the reaction Ru(MeCp)2(g) + 12 NH3(g) → Ru(s) + 12 HCN(g) + 19 H2(g) by r2SCAN+rVV10//rev-vdW-DF2 (remark: this method missed its lab check, putting depositions too far uphill) → electronic reaction energy ΔE<sub>r</sub> 28.59 eV, Gibbs free energy change at 200 °C for gaseous reactants and products each at 1 bar 12.58 eV, Gibbs free energy change at 300 °C for gaseous reactants and products each at 1 bar 10.16 eV, Gibbs free energy change at 400 °C for gaseous reactants and products each at 1 bar 7.69 eV
the reaction RhCp(CO)2(g) + 10 HCOOH(g) → Rh(s) + 17 CO(g) + 15/2 H2(g) + 5 H2O(g) by optB88-vdW//rev-vdW-DF2 (remark: this method missed its lab check, putting depositions too far uphill) → electronic reaction energy ΔE<sub>r</sub> 15.71 eV, Gibbs free energy change at 200 °C for gaseous reactants and products each at 1 bar 0.73 eV, Gibbs free energy change at 300 °C for gaseous reactants and products each at 1 bar -1.88 eV, Gibbs free energy change at 400 °C for gaseous reactants and products each at 1 bar -4.49 eV
reaction Co(acac)2(g) + 2 SiH2I2(g) → CoSi2(s) + 2 CH3CCH(g) + 2 HCHO(g) + 2 CO(g) + H2(g) + 4 HI(g), acac: acetylacetonate by optB88-vdW//rev-vdW-DF2 (remark: this method missed its lab check, putting depositions too far uphill) → electronic reaction energy ΔE<sub>r</sub> 9.63 eV, Gibbs free energy change at 200 °C for gaseous reactants and products each at 1 bar 3.07 eV, Gibbs free energy change at 300 °C for gaseous reactants and products each at 1 bar 1.89 eV, Gibbs free energy change at 400 °C for gaseous reactants and products each at 1 bar 0.72 eV
Mo(CH<sub>2</sub>CHCHCH<sub>2</sub>)<sub>3</sub>(g) + 12 NH<sub>3</sub>(g) → Mo(s) + 12 HCN(g) + 21 H<sub>2</sub>(g) by r2SCAN+rVV10//rev-vdW-DF2 (remark: this method missed its lab check, putting depositions too far uphill) → electronic reaction energy ΔE<sub>r</sub> 27.55 eV, Gibbs free energy change at 200 °C for gaseous reactants and products each at 1 bar 9.93 eV, Gibbs free energy change at 300 °C for gaseous reactants and products each at 1 bar 7.24 eV, Gibbs free energy change at 400 °C for gaseous reactants and products each at 1 bar 4.50 eV